{"compound": "ZrSn3S8", "system": "isolated sheet, uniaxial strain of +1.5% in the sheet plane, transverse to the shortest primitive vector", "method": "GGA-PBE", "resulting in-plane strain in the transverse direction [%]": -0.307}
{"compound": "Ga3TeS2", "system": "isolated sheet, uniaxial strain of +1.5% in the sheet plane, transverse to the shortest primitive vector", "method": "GGA-PBE", "resulting in-plane strain in the transverse direction [%]": -0.333}
{"compound": "MoReSe4", "system": "sheet, +1.5% uniaxial strain along a shortest lattice vector", "method": "GGA-PBE", "resulting in-plane strain in the transverse direction [%]": -0.288}
{"compound": "W2Mo2S5Se3", "system": "sheet, +1.2% uniaxial strain in its plane, at right angles to a shortest lattice vector", "method": "r²SCAN", "resulting in-plane strain in the transverse direction [%]": -0.261}
{"compound": "GaTe", "system": "sheet, +4% uniaxial strain in its plane, at right angles to a shortest lattice vector", "method": "GGA-PBEsol", "resulting in-plane strain in the transverse direction [%]": -0.710}
{"compound": "CdHgBr4", "system": "isolated sheet, uniaxial strain of +0.8% in the sheet plane, transverse to the shortest primitive vector", "method": "GGA-PBE", "resulting in-plane strain in the transverse direction [%]": -0.367}
{"compound": "P2Se3 (diphosphorus triselenide)", "system": "isolated sheet, uniaxial strain of -1% in the sheet plane, transverse to the shortest primitive vector", "method": "GGA-PBEsol", "resulting in-plane strain in the transverse direction [%]": 1.056}
{"compound": "HfTiSe2Te2", "system": "sheet, -1.2% uniaxial strain in its plane, at right angles to a shortest lattice vector", "method": "GGA-PBE", "resulting in-plane strain in the transverse direction [%]": 0.330}
{"compound": "CdZnF4", "system": "isolated sheet, uniaxial Δa/a0 = +3.6%, with a the shortest lattice vector", "method": "GGA-PBEsol", "resulting in-plane strain in the transverse direction [%]": -1.268}
{"compound": "NiSBr", "system": "isolated sheet, uniaxial Δa/a0 = +1.5%, with a the shortest lattice vector", "method": "LDA", "resulting in-plane strain in the transverse direction [%]": -0.452}
{"compound": "SbVTe4", "system": "isolated sheet, uniaxial strain of -1.5% in the sheet plane, transverse to the shortest primitive vector", "method": "GGA-PBE", "resulting in-plane strain in the transverse direction [%]": 0.557}
{"compound": "Ti2SSe3", "system": "isolated sheet, uniaxial strain of +1.5% in the sheet plane, transverse to the shortest primitive vector", "method": "LDA", "resulting in-plane strain in the transverse direction [%]": -0.264}
{"compound": "VWS2Se2", "system": "sheet, +1% uniaxial strain in its plane, at right angles to a shortest lattice vector", "method": "GGA-PBEsol", "resulting in-plane strain in the transverse direction [%]": -0.212}
{"compound": "Hf2ZrTaSe8", "system": "sheet, -1% uniaxial strain in its plane, at right angles to a shortest lattice vector", "method": "GGA-PBEsol", "resulting in-plane strain in the transverse direction [%]": 0.198}
{"compound": "MoReS4", "system": "isolated sheet, uniaxial Δa/a0 = +0.5%, with a the shortest lattice vector", "method": "GGA-PBEsol", "resulting in-plane strain in the transverse direction [%]": -0.096}
{"compound": "GeBiSbTe4", "system": "isolated sheet, uniaxial Δa/a0 = -1.5%, with a the shortest lattice vector", "method": "GGA-PBEsol", "resulting in-plane strain in the transverse direction [%]": 0.432}